HSE06 gives the (0 1 0) surface plane of monoclinic Ag2Ba2Sn [C2/c] (9.4-Å-thick slab) a theoretical band gap Eg of 0.00 eV.

PBEsol predicts that tetragonal HfN4TiZr2 [P4mm] has an electronic density of states near the Fermi level (within about 0.2 eV) of 0.357 states/eV per atom, an arithmetic mean of the Voigt and Reuss shear moduli of 166.6 GPa, an aggregate Young's modulus Y (VRH) of 415.5 GPa, an elastic stiffness coefficient c11 of 485.2 GPa, an elastic stiffness coefficient c12 of 222.7 GPa and an elastic stiffness coefficient c13 of 113.3 GPa.

HISS predicts that the (11-20) surface of CaMg5As4 [P-3m1] (8.6 Å film) has a theoretical Eg^dir of 1.797 eV.

SevenNet-0+D3(BJ) (machine-learned potential) predicts that triclinic As7O24SbZn12 [P1] has a volume per atom of 15.2 Å3/atom.